DFT results

| formula | space group | case | theory | remark | result | measured |
|---|---|---|---|---|---|---|
| triclinic CaZrPbO5 | P-1, no. 2 | uniaxial strain ε = -1.2% along [100] | DFT-PBEsol | - | frequency of the lowest Γ-point optical mode (negative values denote imaginary frequencies) 59.33 cm^-1; direction-averaged optical dielectric constant 5.359; long-wavelength index of refraction (isotropic average) 2.315 | - |
| monoclinic Rb2LaYTe4 | P2/m, no. 10 | - | DFT (LDA) | doubtful | electron band mass 0.45 m_e | - |
| Ga5P2As3 | I-4m2 | on the lattice of In5P2As3 | MACE-MPA-0 (machine-learned potential) | without LO-TO splitting | highest-frequency Γ mode without LO–TO splitting 262 cm^-1 | - |
| monoclinic lead metaniobate (PbNb2O6) | C2/m, no. 12 | (001) plane strained biaxially by +3%, remaining dimensions unchanged | DFT-HSE06 | - | computed Eg (direct) 4.306 eV; strain energy per atom 21.19 meV per atom; average in-plane stress (tensile positive) 7.160 GPa | - |
| BaMg3La2 | P4/mmm | - | PET-OMAD-S (machine-learned potential) | without LO-TO splitting | highest-frequency Γ mode without LO–TO splitting 193 cm^-1 | - |
| hexagonal Sc3CoAl3Sn2 | P-62m, no. 189 | - | DFT-PBEsol | - | ΔHf -0.62 eV per atom | - |
| PbHg3SeTe3 | R3m | - | DFT-r2SCAN | - | crystal density 7.203 g/cm3; mean nearest-neighbour (NN) spacing 2.825 Å; a-axis lattice constant 4.581 Å; lattice constant c 48.37 Å; mean distance d_avg of the 4 nearest atoms from the Pb site 3.157 Å | - |
| Ag2B2STe2Se | C2 | - | DFT-PBEsol | doubtful | low-frequency dielectric constant 13.0 | - |
| rhombohedral Pb4MgS5 | R-3m, no. 166 | - | AM05 | - | cell volume per atom 24.2 Å³ per atom | - |
| white tin (tin) | - | uniaxial strain ε = -0.5% along [001] | LDA+SOC | without LO-TO splitting | highest-frequency Γ mode without LO–TO splitting 134 cm^-1 | Sn (β-Sn, I41/amd): highest zone-centre phonon 126.6 cm⁻¹ (Γ5 mode, zero-pressure value of fit to pressure data, Raman spectroscopy) |
| Pb2CGe | P3m1 | - | DFT (LDA) | - | cell volume per atom 22.8 Å³ per atom | - |
| tetragonal Hf2Ru | P4/mmm, no. 123 | - | optB86b-vdW | - | cell volume per atom 18.3 Å³ per atom | - |
| monoclinic Al2B2SbAs3 | Cm, no. 8 | - | MACE-MPA-0 (machine-learned potential) | - | cell volume per atom 19.7 Å³ per atom | - |
| tetragonal HfRu2Sb2 | I4/mmm, no. 139 | - | DFT-PBEsol | - | frequency of the lowest Γ-point optical mode (negative values denote imaginary frequencies) 27.37 cm^-1 | - |
| Au4Ag3 | I4/mmm | - | DFT-r2SCAN | without LO-TO splitting | highest-frequency Γ mode without LO–TO splitting 157 cm^-1 | - |
| tetragonal Cs2SeF2Cl4 | I4/mmm, no. 139 | uniaxial strain ε = +1.5% along [110] | DFT (LDA) | - | strain energy per atom 0.361 meV per atom; σ (uniaxial, tension positive) 0.329 GPa | - |